Simulation summary

Q: What does r2SCAN+rVV10 give for ErTeI (space group Pmmn)?
A: The ΔEf is -1.62 eV/atom.

Q: What does r²SCAN give for the (0001) surface of LiPdGaF6 (space group P-31c) (ending in half a plane of Pd over 3 F, from the bulk band edges)?
A: The valence band maximum below the vacuum level is 8.62 eV.

Q: What does r2SCAN with HSE06 band edges give for Mg_Y in orthorhombic W3Y2O12 (remark: further charges may be stable)?
A: The no. of unpaired e⁻ (charge 0) is 1 and the no. of unpaired e⁻ (charge -1) is 0.00.

Task: estimate the r2SCAN+rVV10 result for a random solid solution of Cu0.65Ag0.35GaTe2 (space group I-42d).
Answer: mean separation between nearest-neighbor copper and tellurium atoms 2.57 Å and mean separation between nearest-neighbor silver and tellurium atoms 2.74 Å